Computed values

formula & space group & case & theory & remark & result \\
\hline
PrLa₃O₄Cl₄ & I4mm, No. 107 & - & GGA-PBE & - & ρ_calc 5.380 g/cc; average nearest-neighbor distance ⟨dNN⟩ 2.638 angstrom; unit-cell edge length a 5.816 angstrom; lattice parameter c 13.93 angstrom; mean distance d_avg of the 4 nearest atoms from the Pr site 2.345 angstrom \\
Cd2SeTe & P3m1 & - & HSE06 hybrid DFT & - & calculated minimum direct band gap 1.230 eV \\
SrC₂ & C2/c, No. 15 & on the lattice of CaC2 & r2SCAN meta-GGA & - & minimum optical phonon frequency ω_min at the Γ point (imaginary modes negative) 85.81 cm⁻¹ \\
ordered Ga₀.₇₅In₀.₂₅Bi & Cm, No. 8 & - & r2SCAN+D3(BJ) & doubtful: it includes the strain energy of another functional's geometry & formation enthalpy 0.0 eV atom⁻¹ \\